| formula | symmetry | theory | result |
|---|---|---|---|
| Sm3SnC | Pm-3m | DFT-r2SCAN | E_form -0.67 eV/atom |
| Ga3Al2P3S3 | Pmm2 | DFT-r2SCAN | calculated minimum direct band gap 2.28 eV |
| tellurantimony (Sb2Te3) | - | r²SCAN with spin-orbit coupling | E_inv (r2SCAN, negative for inverted bands) -0.12 eV |
| RbPN2 | I-42d | DFT-HSE06 | calculated bandgap 4.62 eV |
| BiSeI | Cmc2_1 | r²SCAN+rVV10 | static εr 26.3 |
| BaIr2P2 | I4/mmm | r²SCAN+rVV10 | solar-weighted absorptance of a planar surface 56 %; localised surface plasmon Q factor (−ε1/ε2) for 633 nm light 0.00; reflectance R at λ = 633 nm 39 %; daylight transmittance at a film thickness of 10 nm 39 %; reflectance difference between polarizations at 633 nm 2 points; ωp,mid/ωp,max (principal values) 1 |
| Pd2OCl2 | I4_1/amd | DFT-HSE06 | calculated minimum direct band gap 2.75 eV; density 4.93 g cm⁻³; formation energy with respect to competing phases 4 meV atom⁻¹ |
| K2MgF4 | I4/mmm | DFT-r2SCAN | E_form -3.40 eV/atom |